Computed values

compound & space group & case & method & result \\
\hline
CdSHCl (10-10) surface & P6$_3$mc & atoms: as cut & r²SCAN+rVV10 & ionization potential (semilocal DFT) 7.13 eV; electron affinity (semilocal DFT) 4.16 eV \\
CdK$_2$O$_2$ & Pbcn & - & G0W0 with spin-orbit coupling & calculated E$_{gap}$ 3.26 eV \\
A15 Mo3Ge & Pm-3n & - & r²SCAN & shear modulus G 127 GPa; modulus of elasticity 327 GPa \\
Sm$_{18}$Si$_4$As$_{17}$ & R-3m & - & r²SCAN & shear modulus G 53 GPa; modulus of elasticity 129 GPa \\
In8Ge7O24(CO4) & Cm & (110) surface & r²SCAN & specific surface energy 1.09 J/m^2 \\
ordered MgSe$_{0.5}$S$_{0.5}$ & P-6m2 & - & r²SCAN & heat of formation -1.53 eV atom⁻¹ \\
Ti$_2$Bi$_2$O$_7$ & Cc & - & r²SCAN & average volume per atom 13.0 A^3/atom \\
AlAuTe$_2$ (102) surface & I-42d & - & r²SCAN & specific surface energy 0.24 J/m^2 \\
NbNi6Be & Pm-3m & - & r²SCAN & average volume per atom 10.9 A^3/atom \\
MgY$_2$GeO$_6$ & P2$_1$/c & - & HSE & magnetic moment per atom 0.00 μ_B/atom \\
Gd$_4$BaSi$_3$O$_{13}$ & P6$_3$ & site: Gd1 & r²SCAN+U ΔSCF & Ce³⁺ Stokes shift 0.35 eV \\
TiCuCsTe$_3$ & Cmcm & - & r²SCAN+rVV10 & calculated E$_{gap}$ 0.00 eV \\
CoAgSbTe$_3$ (101) surface & P2$_1$ & non-spin-polarized & r²SCAN+rVV10 & specific surface energy 0.58 J/m^2 \\
Na2InAlSe4 & I-42m & - & DD-RSH-CAM with spin-orbit coupling & calculated E$_{gap}$ 3.19 eV \\
Pt$_8$CsSi$_8$ & P422 & - & r²SCAN & average volume per atom 19.2 A^3/atom \\
V$_3$TlO$_8$ & P2$_1$/m & - & r²SCAN & magnetic moment per atom 0.00 μ_B/atom \\